Simulation summary

Q: What does r2SCAN+rVV10 give for HfTa₂O₃(PO₄)₂F₂ in P2₁?
A: The shear elastic modulus is 52 GPa and the Young's modulus is 117 GPa.

Q: What does r2SCAN give for Mg₅Zn₃WSi₃O₁₇ in P1?
A: The shear elastic modulus is 54 GPa and the Young's modulus is 134 GPa.